Compound, Space group, Case, Theory, Remark, "Q (V_Si mechanism, equilibrium, Rh-rich, from the most stable site) [eV]", "Q (V_Si mechanism, equilibrium, Si-rich, from the most stable site) [eV]"
rhodium silicide (RhSi), Pnma, "dissolved Be, rich limits set by the pure elements or spontaneous vacancies, ignoring other compounds", r²SCAN, this method missed its lab check, 2.08, 4.69